PBEsol+DMFT gives RuIrCo (I4mm) a largest local d moment surviving at long times in the paramagnet of 0.445 Bohr magnetons and a maximum equal-time d-shell moment of 1.583 Bohr magnetons.
PBEsol+DMFT gives Ag$_{3}$MnP$_{2}$O$_{8}$ (P-1) a largest local d moment surviving at long times in the paramagnet of 3.915 Bohr magnetons and a maximum equal-time d-shell moment of 3.984 Bohr magnetons.
PBEsol+DMFT gives neutral interstitial H ($\mathrm{H_{i}}$) in InCrGaF$_{6}$ (C2) (27-atom supercell) a largest local d moment surviving at long times in the paramagnet of 3.938 Bohr magnetons and a maximum equal-time d-shell moment of 3.965 Bohr magnetons.
PBEsol+DMFT predicts that TaV$_{2}$ Laves phase (Fd-3m) has a largest local d moment surviving at long times in the paramagnet of 0.196 Bohr magnetons and a maximum equal-time d-shell moment of 1.860 Bohr magnetons.
PBEsol+DMFT predicts that Sr$_{4}$RuGaO$_{8}$ (Cmmm) (remark: not the ground state) has a largest local d moment surviving at long times in the paramagnet of 2.343 Bohr magnetons and a maximum equal-time d-shell moment of 2.659 Bohr magnetons.
PBEsol+DMFT gives Fe at the Zn position (FeZn) (site 1 of 2) in MgCd$_{3}$Zn$_{2}$O$_{6}$ (Pm) (substituted fraction x = 1/4) a largest local d moment surviving at long times in the paramagnet of 4.763 Bohr magnetons and a maximum equal-time d-shell moment of 4.786 Bohr magnetons.
PBEsol+DMFT predicts that V$_{5}$Mn$_{6}$Ga (C2/m) has a largest local d moment surviving at long times in the paramagnet of 0.619 Bohr magnetons and a maximum equal-time d-shell moment of 2.135 Bohr magnetons.
PBEsol+DMFT predicts that a substitutional Pt impurity ($\mathrm{Pt_{V}}$) in body-centered cubic V (with 12.5% platinum) has a largest local d moment surviving at long times in the paramagnet of 0.223 Bohr magnetons and a maximum equal-time d-shell moment of 1.913 Bohr magnetons.
PBEsol+DMFT predicts that neutral antisite Si on the Mn sublattice (SiMn) (site 1 of 3) in Mn$_{5}$Co$_{6}$Si (Immm) (24-atom supercell) has a largest local d moment surviving at long times in the paramagnet of 3.347 Bohr magnetons and a maximum equal-time d-shell moment of 3.546 Bohr magnetons.
PBEsol+DMFT predicts that CoWP$_{2}$ (P6$_{3}$/mmc) has a largest local d moment surviving at long times in the paramagnet of 0.068 Bohr magnetons and a maximum equal-time d-shell moment of 1.313 Bohr magnetons.
PBEsol+DMFT predicts that MnFeCo2Ni4 (P-4m2) has a largest local d moment surviving at long times in the paramagnet of 3.377 Bohr magnetons and a maximum equal-time d-shell moment of 3.577 Bohr magnetons.
PBEsol+DMFT gives Er at the Nb position (ErNb) in NbO (Pm-3m) (substituted fraction x = 1/12) a largest local d moment surviving at long times in the paramagnet of 0.092 Bohr magnetons and a maximum equal-time d-shell moment of 1.579 Bohr magnetons.
PBEsol+DMFT predicts that the (101) face of MnFe$_{2}$Al$_{3}$ (P4/mmm) (10.8 Å thick layer) has a largest local d moment surviving at long times in the paramagnet of 2.678 Bohr magnetons and a maximum equal-time d-shell moment of 3.037 Bohr magnetons.
PBEsol+DMFT predicts that TiFe2Al (P4/mmm) has a largest local d moment surviving at long times in the paramagnet of 0.428 Bohr magnetons and a maximum equal-time d-shell moment of 1.719 Bohr magnetons.
PBEsol+DMFT gives the (100) face of ScRh$_{2}$Si (I4/mmm) (4.1 Å thick layer) a largest local d moment surviving at long times in the paramagnet of 0.028 Bohr magnetons, a maximum equal-time d-shell moment of 1.159 Bohr magnetons and a quasiparticle mass renormalization of 1.072.
PBEsol+DMFT predicts that Co$_{2}$B$_{2}$O$_{5}$ (P-1) has a largest local d moment surviving at long times in the paramagnet of 2.895 Bohr magnetons and a maximum equal-time d-shell moment of 2.914 Bohr magnetons.
PBEsol+DMFT gives a neutral vacancy on the vanadium sublattice ($\mathrm{v_{V}}$) in VCu$_{5}$Al$_{2}$ (Pmmm) (32-atom supercell) a largest local d moment surviving at long times in the paramagnet of 1.965 Bohr magnetons and a maximum equal-time d-shell moment of 2.635 Bohr magnetons.
PBEsol+DMFT predicts that Zn at the Pt position (ZnPt) in L12 MnPt$_{3}$ (Pm-3m) (substituted fraction x = 1/24) has a largest local d moment surviving at long times in the paramagnet of 3.943 Bohr magnetons and a maximum equal-time d-shell moment of 4.051 Bohr magnetons.
PBEsol+DMFT predicts that a neutral vacancy on the Si sublattice (VSi) in ScFe$_{4}$Si$_{2}$ (P4$_{2}$/mnm) (28-atom supercell) has a largest local d moment surviving at long times in the paramagnet of 1.242 Bohr magnetons and a maximum equal-time d-shell moment of 2.079 Bohr magnetons.
PBEsol+DMFT gives Ti$_{3}$MoC$_{2}$N$_{2}$ (C2) a largest local d moment surviving at long times in the paramagnet of 0.157 Bohr magnetons, a maximum equal-time d-shell moment of 1.725 Bohr magnetons and a quasiparticle mass renormalization of 1.135.
PBEsol+DMFT predicts that a neutral vacancy on the Ga sublattice (VGa) (4-fold site) in LaRuNiGa$_{2}$ (P4/nmm) (30-atom supercell) has a largest local d moment surviving at long times in the paramagnet of 0.115 Bohr magnetons and a maximum equal-time d-shell moment of 1.484 Bohr magnetons.
PBEsol+DMFT predicts that a neutral Cr vacancy (site 1 of 3) in Ti3Cr3CN5 (P3m1) (48-atom cell) (remark: not the ground state) has a largest local d moment surviving at long times in the paramagnet of 2.764 Bohr magnetons and a maximum equal-time d-shell moment of 3.022 Bohr magnetons.
PBEsol+DMFT predicts that Sr at the Ca position (SrCa) in CaCoF$_{5}$ (C2/c) (substituted fraction x = 1/4) (remark: not the ground state) has a largest local d moment surviving at long times in the paramagnet of 3.809 Bohr magnetons and a maximum equal-time d-shell moment of 3.831 Bohr magnetons.
PBEsol+DMFT gives LaCo2AsN (Cmcm) a largest local d moment surviving at long times in the paramagnet of 0.412 Bohr magnetons, a maximum equal-time d-shell moment of 1.523 Bohr magnetons and a quasiparticle mass renormalization of 1.612.